{"formula": "amorphous InGaZnO4 (a-InGaZnO4)", "case": "In atom (bonded to 5 O; 3.80 Å from the defect) at an O vacancy (charge +2; the missing O was bonded to 1 In, 1 Ga and 2 Zn; nearest metals Ga at 2.0 Å, Zn at 2.1 Å, Zn at 2.2 Å, In at 2.4 Å and Ga at 3.5 Å)", "xc": "r2SCAN", "remark": "such values missed their lab check, which had only other elements; a learned potential made the glass", "¹¹⁵In NMR quadrupolar coupling parameter C_Q [MHz]": -152, "EFG asymmetry parameter η": 0.69}